Computed values

In the lab, Al2Se3 (wurtzite, P63mc) shows a band gap of 3.1 eV (298 K). HSE06 predicts that the aluminum selenide Al2Se3 (space group #166) has a theoretical E_gap of 1.11 eV.